compound, space group, case, method, remark, result, expt.
NaCl-type SrSe, -, -, DFT-PBEsol, "of the electrons alone, at long wavelengths", refractive index n 2.32; double refraction 0.000, refractive index 2.22 (at 589 nm)
smithsonite (ZnCO₃), "R3̄c, #167", at the r2SCAN geometry, "AFQMC, under hydrostatic pressure", "in a supercell of 10 atoms, carried to the infinite crystal by the RPA", bulk modulus B0 134 GPa, bulk modulus 124 GPa